First-principles data

| crystal | symmetry | method | magnetocrystalline anisotropy constant [MJ/m³] | magneto-crystalline anisotropy energy E_MCA [meV per magnetic atom] |
|---|---|---|---|---|
| Fe3Rh12Ir | P4/mmm | r2SCAN + SOC | -1.50 | -0.68 |
| V3SnN | Cmcm | r2SCAN + SOC | 0.0013 | 0.0002 |